Y<sub>6</sub>ScAlN<sub>8</sub> (#10) by MACE-MPA-0 (machine-learned potential) => lowest optical-branch frequency at the BZ center (negative for an imaginary mode) -139.0 cm^-1